Calculated properties

At the RPA@r²SCAN level, NbAg3 [Fm-3m] shows a formation enthalpy of 0.3 eV/atom.
According to MACE-MPA-0 (machine-learned potential), YNiPb2 [Cmcm] has a formation enthalpy of -0.2 eV/atom.
At the HSE06 level, TlPtSbO6 [P312] (remark: doubtful: it includes the strain energy of another functional's geometry) shows a formation enthalpy of -0.9 eV/atom.
At the r2SCAN level, NiFe [P4_2/mmc] (started as P42/mmc) shows a formation enthalpy of -0.1 eV/atom.